Q: What does r2SCAN on HSE06 geometries give for a pair made of a Fe atom occupying a Ga lattice site and a B atom occupying a Ga lattice site in wurtzite gallium nitride (#186) (charge 0, spin 5/2, about C1 symmetry)?
A: The total spin population on the B atoms is 0.01 electrons, the total spin population on the Fe atoms is 4.00 electrons, the total spin population on the Ga atoms is 0.11 electrons and the total spin population on the N atoms is 0.88 electrons.

Task: estimate the PBEsol on HSE06 geometries result for a Cr atom occupying a B lattice site in c-boron nitride (charge -1, spin 2, about Cs symmetry).
Answer: total spin population on the B atoms 0.50 electrons, total spin population on the Cr atoms 2.97 electrons and total spin population on the N atoms 0.53 electrons

Q: What does r2SCAN on HSE06 geometries give for B on C's site next to Ge on Si's site in 4H-SiC (P63mc) (4H polytype, charge 0, spin 1/2, on the hexagonal site of Si and the quasi-cubic site of C, about C1 symmetry)?
A: The total spin population on the B atoms is 0.28 electrons, the total spin population on the C atoms is 0.55 electrons, the total spin population on the Ge atoms is 0.06 electrons and the total spin population on the Si atoms is 0.11 electrons.